With BEEF-vdW, we obtain for monoclinic iron cobalt germanide FeCo₂Ge₄ (C2/m, #12) ((001) biaxial strain, ε = +0.8%) a density of states within about 0.2 eV of the Fermi level of 0.511 states/eV per atom, a spin polarisation near the Fermi level of -22.03 % and a largest spin moment on one atom of 0.409 μB.

With DFT-PBEsol, we obtain for SrPbO3 (Pm-3m) a density of states within about 0.2 eV of the Fermi level of 0.248 states/eV per atom, a shear modulus (Hill average) of 62.23 GPa, a Young's modulus (Hill average) of 159.3 GPa, an elastic constant C11 of 245.0 GPa, an elastic constant C12 of 58.43 GPa and an elastic constant C44 of 47.20 GPa.